inverse perovskite Lu₃InN was studied in LDA, where its average DOS within approximately ±0.2 eV of the Fermi level equals 0.345 states/eV per atom.
Within LDA, rock-salt ScAs [Fm-3m] (+2% biaxial strain in the (001) plane) is found to have an average DOS within approximately ±0.2 eV of the Fermi level of 0.139 states/eV per atom, an E_strained − E_unstrained of 11.17 meV/atom and a mean in-plane normal stress in the tension-positive convention of 4.530 GPa.
B2 cobalt monoaluminide [Pm3̄m] was studied in LDA, where its average DOS within approximately ±0.2 eV of the Fermi level equals 0.392 states/eV per atom, its Hill shear modulus equals 123.4 GPa, its Hill-averaged Young's modulus equals 309.1 GPa, its elastic modulus C11 equals 322.2 GPa, its elastic modulus C12 equals 150.2 GPa and its elastic modulus C44 equals 157.3 GPa. In experiments on it, the Young's modulus is 300 GPa (B2, 250 K).
Within r2SCAN, Hf₄CN₂ [I4̄m2] (ε_[110] = -2.25%, uniaxial) is found to have an average DOS within approximately ±0.2 eV of the Fermi level of 0.506 states/eV per atom, an E_strained − E_unstrained of 5.554 meV/atom and a σ (uniaxial, tension positive) of -6.114 GPa.
GaAlNAs [R3m] was studied in LDA, where its average DOS within approximately ±0.2 eV of the Fermi level equals 0.134 states/eV per atom.
Within PBE, NbZr2O6 [Immm] (-1.6% biaxial strain in the (001) plane) is found to have an average DOS within approximately ±0.2 eV of the Fermi level of 0.615 states/eV per atom, an E_strained − E_unstrained of 6.904 meV/atom and a mean in-plane normal stress in the tension-positive convention of -6.413 GPa.
Within LAK, HfRhGe [P6̄2m] is found to have an average DOS within approximately ±0.2 eV of the Fermi level of 0.550 states/eV per atom.
Within PBE, Au₄PbSiP₄ [Amm2] is found to have an average DOS within approximately ±0.2 eV of the Fermi level of 0.269 states/eV per atom.
Within optB86b-vdW, MoTiS₂Se₂ [P3m1] (remark: doubtful) is found to have an average DOS within approximately ±0.2 eV of the Fermi level of 0.207 states/eV per atom.
MnFeCo3Pt3 [Pmmm] was studied in LDA (remark: doubtful), where its average DOS within approximately ±0.2 eV of the Fermi level equals 1.489 states/eV per atom.
Hf₆CoBi₂ [P6̄2m] (biaxial ε∥ = -3%, (0001) plane) was studied in PBE, where its average DOS within approximately ±0.2 eV of the Fermi level equals 0.803 states/eV per atom, its E_strained − E_unstrained equals 26.50 meV/atom and its mean in-plane normal stress in the tension-positive convention equals -6.643 GPa.
Ba2TiPbO6 [P4/mmm] was studied in PBE, where its average DOS within approximately ±0.2 eV of the Fermi level equals 0.031 states/eV per atom.